Computed values

Q: What does GGA-PBEsol give for ZnSiN2 [P3m1, No. 156] (biaxially strained by +1.2% in the (0001) plane)?
A: The out-of-plane strain ε⊥ for the (0001) orientation is -0.539 %.

Q: What does GGA-PBE give for GaIn3O6 [R3, No. 146] (biaxially strained by +2% in the (0001) plane)?
A: The out-of-plane strain ε⊥ for the (0001) orientation is -1.767 %.